low-density a-InGaZnO4 (ρ = 5.24 g/cm³), Zn atom (with a share of the trapped electrons; neighbours O at 1.98, 1.99 and 2.02 Å; nearest metal In at 2.66 Å; 4.3 Å from the defect) at interstitial H (charge -1; as a hydroxyl; nearest metals Ga at 2.5 Å, In at 2.6 Å, In at 2.9 Å, Ga at 2.9 Å and In at 3.0 Å)
functional: LAK ΔSCF on r2SCAN geometries
remark: not checked against measurements; a learned potential made the glass; metals trap two of the electrons, and in HSE06 such forms are almost never as stable as charge +1; includes a lasting rearrangement of the glass; without the cell's charged background, about 0.2 eV higher per unit of positive charge
ΔBE(Zn 2p) relative to the Zn mean in the defect-free film: 0.01 eV